Calculated properties

- interstitial hydrogen near the interface of an Al2O3 layer on In-terminated InP(001), 1.7 Å into the InP from interface 2, the lower cation-terminated (001) face of InP against Al2O3, bonded to 1 P at charge +1, bonded to 1 P at charge -1: HSE (remark: one site in one model; its depth differs with its charge; this method missed its lab check) effective correlation energy U (negative for negative-U behavior), charge state 0 -0.19 eV
- an N vacancy near the interface of SiO2 on the polar faces of Al0.25Ga0.75N, 5.9 Å into the Al0.25Ga0.75N from interface 2, the N face, (000-1), of Al0.25Ga0.75N against SiO2, at a site bonded to 2 Al + 2 Ga: HISS (remark: one site in one model; the same calculation in HSE06 missed its lab check) effective correlation energy U (negative for negative-U behavior), charge state 0 0.10 eV
- V_As near the In0.5Al0.5As/In0.5Ga0.5As(001) interface, with the In0.5Al0.5As pseudomorphic, 6.6 Å into the In0.5Ga0.5As from interface 1, at a site bonded to 2 Ga + 2 In: HISS (remark: one site in one model; the defect moves or rebonds away from this site; not converged with the cell's size; the same calculation in HSE06 missed its lab check) effective correlation energy U (negative for negative-U behavior), charge state -2 -0.27 eV
- C-for-Si substitution in the near-interface region of SiO2 on polar-oriented 4H-SiC, 5.2 Å into the amorphous SiO2 from interface 2, the C face, (000-1), of 4H-SiC against SiO2, at a site bonded to 4 O: HSE (remark: one site in one model; not converged with the cell's size; this method missed its lab check) effective correlation energy U (negative for negative-U behavior), charge state -1 -2.85 eV
- Hf_Si in the vicinity of the HfO2/Si(001) interface, 2.7 Å into the Si from interface 2, the lower (001) face of Si against HfO2, at a site bonded to 4 Si: r²SCAN (remark: one site in one model; includes a wider rearrangement of the stack; not converged with the cell's size; its depth differs with its charge) effective correlation energy U (negative for negative-U behavior), charge state +1 0.19 eV
- near-interface H_i at the GaN(1-100)/SiO2 interface, 3.5 Å into the amorphous SiO2 from interface 2, bonded to 1 O at charge +1, bonded to 1 Si at charge -1: HISS (remark: one site in one model; its depth differs with its charge; the same calculation in HSE06 missed its lab check) effective correlation energy U (negative for negative-U behavior), charge state 0 -3.15 eV
- near-interface hydrogen interstitial in a-HfO2/ML-WSe2, 0.4 Å into the monolayer WSe2 from interface 2, bonded to 1 O at charge +1, bonded to 1 Hf at charge -1: r²SCAN+rVV10 (remark: one site in one model; its depth differs with its charge; the same calculation in HSE06 missed its lab check) effective correlation energy U (negative for negative-U behavior), charge state 0 -2.57 eV
- S replacing O near the interface of amorphous HfO2 on a single MoS2 layer, 6.0 Å into the amorphous HfO2 from interface 1, at a site bonded to 3 Hf: HSE06+D3(BJ) (remark: one site in one model; this method missed its lab check) effective correlation energy U (negative for negative-U behavior), charge state +1 -1.21 eV
- interstitial H near the interfaces of the HfO2/SiO2 stack on Si(110), 1.8 Å into the amorphous SiO2 from interface 1, the upper (110) face of Si against SiO2, bonded to 1 O at charge +1, bonded to 1 Hf + 1 Si at charge -1: HISS (remark: one site in one model; the H stays a proton, with its electrons on the stack's own atoms; its depth differs with its charge; the same calculation in HSE06 missed its lab check) effective correlation energy U (negative for negative-U behavior), charge state 0 -1.25 eV
- As on Ga's site near the interface of HfO2 on GaAs(110), 7.1 Å into the GaAs from interface 2, the lower (110) face of GaAs against HfO2, at a site bonded to 4 As: HSE (remark: one site in one model; this method missed its lab check) effective correlation energy U (negative for negative-U behavior), charge state +1 0.37 eV, effective correlation energy U (negative for negative-U behavior), charge state 0 0.81 eV, effective correlation energy U (negative for negative-U behavior), charge state -1 -0.21 eV
- vacant Si site near the SiO2/Si(001) interface (structural model 3), 4.9 Å into the Si from interface 1, at a site bonded to 4 Si: HSE (remark: one site in one model; a nearby site is lower; a lower state of another sort isn't counted; a broken-symmetry spin state; this method missed its lab check) effective correlation energy U (negative for negative-U behavior), charge state +1 0.36 eV, effective correlation energy U (negative for negative-U behavior), charge state 0 0.54 eV, effective correlation energy U (negative for negative-U behavior), charge state -1 0.16 eV
- V_O near the interface of an amorphous Al2O3 layer on bixbyite In2O3(001), 4.1 Å into the amorphous Al2O3 from interface 2, at a site bonded to 3 Al: TASK (remark: one site in one model; a nearby site is lower; a lower state of another sort isn't counted; not converged with the cell's size; a lower structure may be missing; the same calculation in HSE06 missed its lab check) effective correlation energy U (negative for negative-U behavior), charge state +1 -1.11 eV
- interstitial oxygen in amorphous indium gallium zinc oxide (In:Ga:Zn = 3:2:1), at a site where it rests at charge 0 as a peroxide ion, with O bonded to Ga at 1.88 Å, In at 2.26 Å, and O bonded to In at 2.10 Å, In at 2.24 Å: HSE06 (relaxed in HSE06) (remark: a learned potential made the glass; not checked against measurements, and a related check on crystals missed; one site in one model) effective correlation energy U -1.16 eV
- a Si vacancy near the interface of Si3N4 on Si(111), 7.0 Å into the Si from interface 1, at a site bonded to 4 Si: r²SCAN (remark: one site in one model; the same calculation in HSE06 missed its lab check) effective correlation energy U (negative for negative-U behavior), charge state +1 0.14 eV, effective correlation energy U (negative for negative-U behavior), charge state 0 0.76 eV
- silicon vacancy close to the Si(001)/Al2O3 interface, 0.2 Å into the Si from interface 1, the upper (001) face of Si against Al2O3, at a site bonded to 2 O + 2 Si: HSE (remark: one site in one model; includes a wider rearrangement of the stack; the carrier is trapped on other atoms nearby; its rebonding leaves an atom further out short of a bond; not converged with the cell's size; this method missed its lab check) effective correlation energy U (negative for negative-U behavior), charge state -1 -0.26 eV
- O interstitial in amorphous InGaZnO4 (cooling rate 270 K/ps), at a site where it rests at charge 0 as a peroxide ion, with O bonded to Zn at 2.01 Å, Zn at 2.05 Å, In at 2.34 Å, and O bonded to Zn at 2.06 Å, Ga at 2.14 Å: HSE06 (relaxed in HSE06) (remark: a learned potential made the glass; not checked against measurements, and a related check on crystals missed; one site in one model; includes a lasting rearrangement of the glass; a lower form of another sort isn't counted) effective correlation energy U -0.98 eV
- nitrogen vacancy near the Si3N4/GaN(1-100) interface, 1.6 Å into the GaN from interface 2, at a site bonded to 4 Ga: HISS (remark: one site in one model; not converged with the cell's size; the same calculation in HSE06 missed its lab check) effective correlation energy U (negative for negative-U behavior), charge state +2 -0.12 eV
- Si vacancy near the SiO2 interface with fully relaxed (001)-oriented Si0.5Ge0.5, 1.8 Å into the Si0.5Ge0.5 from interface 2, at a site bonded to 1 Ge + 1 O + 2 Si: HISS (remark: one site in one model; the defect moves or rebonds away from this site; includes a wider rearrangement of the stack; not converged with the cell's size; the same calculation in HSE06 missed its lab check) effective correlation energy U (negative for negative-U behavior), charge state +1 0.64 eV, effective correlation energy U (negative for negative-U behavior), charge state 0 0.04 eV
- interstitial silicon near the interface of SiO2 on Si3N4, 6.6 Å into the amorphous Si3N4 from interface 2, bonded to 4 N at charge +4, bonded to 1 H + 2 N + 1 Si at charge -2: r²SCAN (remark: one site in one model; includes a wider rearrangement of the stack; its rebonding leaves an atom further out short of a bond; the defect moves or rebonds away from this site; not converged with the cell's size; its depth differs with its charge; the same calculation in HSE06 missed its lab check) effective correlation energy U (negative for negative-U behavior), charge state 0 1.57 eV
- Ga vacancy near the interface of an Al2O3 layer on an In0.5Ga0.5As(110) substrate, 5.0 Å into the In0.5Ga0.5As from interface 1, the upper (110) face of In0.5Ga0.5As against Al2O3, at a site bonded to 4 As: r²SCAN (remark: one site in one model; the defect moves or rebonds away from this site; not converged with the cell's size; the same calculation in HSE06 missed its lab check) effective correlation energy U (negative for negative-U behavior), charge state 0 -0.09 eV, effective correlation energy U (negative for negative-U behavior), charge state -1 -0.36 eV
- an O vacancy near the interface of Si2N2O on Si(001), 1.8 Å into the amorphous Si2N2O from interface 2, at a site bonded to 2 Si: HSE (remark: one site in one model; the defect moves or rebonds away from this site; its rebonding leaves an atom further out short of a bond; this method missed its lab check) effective correlation energy U (negative for negative-U behavior), charge state +1 1.40 eV
- oxygen vacancy near the HfO2/GaN(0001) interface, 0.8 Å into the amorphous HfO2 from interface 1, the Ga face, (0001), of GaN against HfO2, at a site bonded to 1 Ga + 2 Hf: r²SCAN (remark: one site in one model; includes a wider rearrangement of the stack; not converged with the cell's size; the same calculation in HSE06 missed its lab check) effective correlation energy U (negative for negative-U behavior), charge state 0 2.16 eV
- extra O atom at an interstitial site near the amorphous ZrO2/amorphous Al2O3 interface, 5.3 Å into the amorphous ZrO2 from interface 1, bonded to 1 O + 2 Zr at charge +2, bonded to 3 Zr at charge -2: r²SCAN (remark: one site in one model; the defect moves or rebonds away from this site; the same calculation in HSE06 missed its lab check) effective correlation energy U (negative for negative-U behavior), charge state +1 0.61 eV
- an O vacancy near the interface of SiO2 on relaxed Si0.75Ge0.25(001), 3.1 Å into the amorphous SiO2 from interface 1, at a site bonded to 2 Si: r²SCAN (remark: one site in one model; not converged with the cell's size; the same calculation in HSE06 missed its lab check) effective correlation energy U (negative for negative-U behavior), charge state +1 -1.83 eV
- extra O atom at an interstitial site near the amorphous HfO2/amorphous SiO2 interface, 3.4 Å into the amorphous HfO2 from interface 2, bonded to 2 O at charge +2, bonded to 4 Hf at charge -2: TASK (remark: one site in one model; its depth differs with its charge; the same calculation in HSE06 missed its lab check) effective correlation energy U (negative for negative-U behavior), charge state 0 2.43 eV
- vacancy on the Ge site near the interface of HfO2/SiO2 on Si0.5Ge0.5(001) pseudomorphic to Si, 1.7 Å into the Si0.5Ge0.5 from interface 1, the upper (001) face of Si0.5Ge0.5 against SiO2, at a site bonded to 4 Si: TASK (remark: one site in one model; a nearby site is lower; a lower state of another sort isn't counted; includes a wider rearrangement of the stack; not converged with the cell's size; the same calculation in HSE06 missed its lab check) effective correlation energy U (negative for negative-U behavior), charge state -1 0.56 eV
- oxygen vacancy near the a-La2O3/a-SiO2 interface, 0.3 Å into the amorphous SiO2 from interface 1, at a site bonded to 2 La + 1 Si: r²SCAN (remark: one site in one model; not converged with the cell's size; the same calculation in HSE06 missed its lab check) effective correlation energy U (negative for negative-U behavior), charge state +1 -0.39 eV
- near-interface V_Si in the ZrO2/SiO2/Si(001) gate stack, 7.2 Å into the Si from interface 1, the upper (001) face of Si against SiO2, at a site bonded to 4 Si: r²SCAN (remark: one site in one model; a nearby site is lower; a lower state of another sort isn't counted; the same calculation in HSE06 missed its lab check) effective correlation energy U (negative for negative-U behavior), charge state +1 0.38 eV
- germanium vacancy close to the Ge(001)/SiO2 interface, 0.8 Å into the Ge from interface 1, at a site bonded to 2 Ge + 2 O: r²SCAN (remark: one site in one model; a nearby site is lower; a lower state of another sort isn't counted; includes a wider rearrangement of the stack; the carrier is trapped on other atoms nearby; not converged with the cell's size; the same calculation in HSE06 missed its lab check) effective correlation energy U (negative for negative-U behavior), charge state -1 0.30 eV
- near-interface O vacancy in HfO2/Ge(001), 1.1 Å into the amorphous HfO2 from interface 2, the lower (001) face of Ge against HfO2, at a site bonded to 1 Ge + 1 Hf: HSE (remark: one site in one model; includes a wider rearrangement of the stack; a nearby site is lower; a lower state of another sort isn't counted; not converged with the cell's size; this method missed its lab check) effective correlation energy U (negative for negative-U behavior), charge state -1 -0.52 eV
- interstitial O near the interface of Al2O3 on GaN(0001), 5.9 Å into the GaN from interface 1, the Ga face, (0001), of GaN against Al2O3, bonded to 4 Ga at charge +2, bonded to 3 Ga + 1 N at charge 0: HSE (remark: one site in one model; includes a wider rearrangement of the stack; the defect moves or rebonds away from this site; this method missed its lab check) effective correlation energy U (negative for negative-U behavior), charge state +1 0.06 eV
- interstitial O near the interface of amorphous Al2O3 on amorphous SiO2, 2.7 Å into the amorphous Al2O3 from interface 1, bonded to 1 Al + 1 Si at charge 0, bonded to 3 Al at charge -2: r²SCAN (remark: one site in one model; includes a wider rearrangement of the stack; the defect moves or rebonds away from this site; not converged with the cell's size; its depth differs with its charge; the same calculation in HSE06 missed its lab check) effective correlation energy U (negative for negative-U behavior), charge state -1 -1.21 eV